Li2ZnGeO4 (C2/m) by DFT-PBEsol -> formation energy -1.85 eV per atom
SiGe (I-4m2) by SCAN (remark: doubtful: it includes the strain energy of another functional's geometry) -> formation energy 0.41 eV per atom
LaY4As5 (R-3m) by SevenNet-0 (machine-learned potential) -> formation energy -1.55 eV per atom
PbTiN2 (P4/nmm) by DFT-PBEsol -> formation energy -0.72 eV per atom
Ba2ZrTiO6 (P4/mmm) by DFT-r2SCAN (remark: doubtful: it includes the strain energy of another functional's geometry) -> formation energy -3.50 eV per atom
CdZnTe2 (R-3m) by DFT-PBE (remark: doubtful: it includes the strain energy of another functional's geometry) -> formation energy -0.22 eV per atom
NbAg7 (Im-3m) by DFT-PBEsol (remark: doubtful: it includes the strain energy of another functional's geometry) -> formation energy 0.38 eV per atom
La2YAlO6 (P4/mmm) by AM05 (remark: doubtful: it includes the strain energy of another functional's geometry) -> formation energy -3.03 eV per atom
Pb2ScTaO6 (P4/mmm) by DFT (LDA) -> formation energy -2.68 eV per atom
GeSi5N8 (R-3m) by WC (remark: doubtful: it includes the strain energy of another functional's geometry) -> formation energy -0.88 eV per atom
Hf3ZrCN3 (I4mm) by MACE-MPA-0 (machine-learned potential) -> formation energy -1.65 eV per atom
CoRh (P3m1) by DFT (LDA) (remark: doubtful: it includes the strain energy of another functional's geometry) -> formation energy 0.11 eV per atom